[r2SCAN meta-GGA] Ru diffusion along the Σ3(112)[1-10] symmetric tilt GB in fcc Rh (remark: this method missed its lab check; not relaxed in its magnetic state): segregation energy relative to the most stable site in bulk Rh (negative = favourable) = -0.02 eV